transition-state theory on r²SCAN+rVV10 run on TiN(111) + 1 ML O (next-layer N sites) + 1/3 ML H (on O), pentakis(dimethylamido)tantalum adsorbed, slab cell with a surface area of 0.93 nm² (remark: not checked against measurements) finished: Arrhenius activation energy of molecular desorption (250 °C) = 1.01 eV, log10 of the prefactor of molecular desorption in s⁻¹ (250 °C) = 19.1, log10 of the rate constant of molecular desorption in s⁻¹ (150 °C) = 7.1, log10 of the rate constant of molecular desorption in s⁻¹ (250 °C) = 9.4, log10 of the rate constant of molecular desorption in s⁻¹ (350 °C) = 10.9, log10 of the rate constant of molecular desorption in s⁻¹ (450 °C) = 12.0
r²SCAN+rVV10 run on (101) face of low cristobalite (SiO2) bearing 4.9 F atoms per nm², etch step (*O)SiF3 + FNO(g) → *ONO + SiF4(g) (FNO breaking the last Si-O back bond; once the site has reacted with 2 HF), 1.63 nm² slab model (remark: not checked against measurements) finished: adsorption energy before reaction (negative if bound) = -0.55 eV, reaction energy (from the separated reactants to the separated products) = -0.06 eV, reaction energy (from the separated reactants to the separated products, at the best site found) = -0.11 eV, reaction energy (from the separated reactants to the adsorbed products, before desorption) = -0.40 eV, desorption energy of the gaseous product = 0.34 eV
a collision-limit estimate on CCSD(T)//PBE0-D3(BJ) run on gas-phase reaction ReO3Et → ReO3 + Et (remark: not checked against measurements) finished: log10 of an upper bound on the high-pressure rate constant in s⁻¹ (200 °C) = -16.0, log10 of an upper bound on the high-pressure rate constant in s⁻¹ (300 °C) = -9.8, log10 of an upper bound on the high-pressure rate constant in s⁻¹ (400 °C) = -5.5
DLPNO-CCSD(T)/CBS//B3LYP-D4 plus ωB97M-V/SMD solvation run on aqueous-phase reaction of HF2⁻ with Si(OH)3-SiH3 (Si cluster model) that breaks the Si-Si bond, 1 further explicit water, etchant at 1 mol/L, associative path (remark: this method missed its lab check; the change with temperature is unreliable; with so few waters the separated reactants lie too high, so the etchant seems too reactive) finished: log10 of the Eyring rate per bond in s⁻¹ (80 °C, 1 mol/L of etchant) = 4.0
r²SCAN+rVV10 run on ZrCl4 adsorbate on a clean InP(110) substrate, adsorbed as the whole molecule, 0.68 per square nanometre finished: shortest bond from adsorbate Cl to surface In = 2.67 Å, shortest bond from adsorbate Zr to surface P = 2.55 Å, largest change in Zr-Cl bond length on adsorption = 0.207 Å
rev-vdW-DF2 run on dissociation step Al(CH3CH(CH2)CH3)F2_ads → Al(CH3CH(CH2)CH3)F_ads + F_ads at the Al-terminated (110) facet of Al3Ti finished: Al-F distance in the transition state (breaking bond) = 3.10 Å, magnitude of the transition state's imaginary frequency (rigid slab) = 125 cm-1, net Bader charge on the adsorbate in the transition state = -1.46 e, zero-point correction to the forward barrier = -0.02 eV
ωB97X-D3(BJ) run on gaseous HfI4 finished: dipole moment = 0.00 D
r²SCAN run on magnesium interstitial in amorphous InGaZnO4, charge q = +2, average of all cells (remark: not checked against measurements; a learned potential made the glass) finished: barrier to migrate 10 Å from its lowest site = 2.41 eV
r²SCAN+rVV10 run on BuOH adsorbed on hydroxylated anatase TiO2(001), with 4.7 terminal OH per nm², adsorbed as the whole molecule, 0.78 per square nanometre (remark: the real surface's reconstruction is left out) finished: net Bader charge on the adsorbate = 0.09 e, vacuum level shift on adsorption = -0.62 eV
DD-RSH-CAM run on zinc-blende GaP (space group F-43m, no. 216), Cr interstitial (Cr_i) (remark: a lower state may be missing; this method missed its lab check) finished: lowest stable charge = 0.00 e
HSE06 on r²SCAN geometries run on amorphous InGaZnO4, O atom (bonded to 2 In and 1 Ga; 3.45 Å from the defect) at an O vacancy holding two H (charge 0; as two H on metals; the missing O was bonded to 2 In and 1 Zn; nearest metals In at 2.0 Å, In at 2.4 Å, Zn at 3.2 Å, Ga at 3.3 Å and Ga at 3.6 Å) (remark: such values missed their lab check; a learned potential made the glass) finished: quadrupole coupling C_Q of ¹⁷O = 6.66 MHz
HSE06 run on HfZrO4 (space group Pc), N on O's site next to Si on Hf's site, an ordered alloy, in its lowest form at each charge (remark: not checked against measurements) finished: relaxation volume (charge -1, Fermi level at the valence band top) = 8.0 Å³, relaxation volume (charge -1, Fermi level at the conduction band bottom) = 6.3 Å³, slope of the formation energy with tensile biaxial strain in the (001) plane (charge -1, Fermi level at the valence band top) = -137 meV/%, slope of the formation energy with tensile strain under uniaxial stress along [100] (charge -1, Fermi level at the valence band top) = -37 meV/%